crystal; case; functional; remark; isotropic part of the fluorine-19 hyperfine coupling [MHz]; ¹⁹F dipolar hyperfine coupling T (A∥ = A_iso + 2T) [MHz]; net unpaired spin inside the atomic Voronoi polyhedron [electrons]
ferroelectric orthorhombic HfO2; F-C pair (F(O)–C(O)), charge +2, spin 1/2, on the O site with 3 Hf at a mean 2.10 Å and the O site with 3 Hf at a mean 2.10 Å, about C1 symmetry, nucleus: F with 3 Hf at 2.15 to 2.43 Å, part of the defect, 2.76 Å from the atom with the most spin; DD-PBE0 on HSE06 geometries; the electron may be partly the host's own; 60.8; 18.3; 0.018